Q: What does PBEsol (partly with r2SCAN force constants) + T-matrix and Boltzmann transport give for Ta incorporated on the C sublattice (TaC) in 4H-carborundum (space group No. 186) (4H, C(k) site, q = +1, off-center Ta, no phonon-carrier scattering, orientational average) (remark: the same calculation in r2SCAN missed its lab check on dopants that give free carriers; the defect's scattering is probably a little low; rough, as it's largely extrapolated to long waves; from a small supercell, whose images affect the defect strongly)?
A: The lattice thermal conductivity at 300 K (1e21 defects/cm³) is 27.7 W/(m K).